DFT results

## Lu-Pt-Cd compound LuPt2Cd [Fm-3m]
DFT (r2SCAN) results
density: 15.28 g/cm³
cohesive energy: 5.11 eV/atom
states at Fermi level: 0.42 per eV per atom

## KMg(CO3)(HCO3)·H2O [P1]
DFT (r2SCAN) results
density: 2.41 g/cm³
energy above competing phases: 42 meV/atom
cohesive energy: 4.86 eV/atom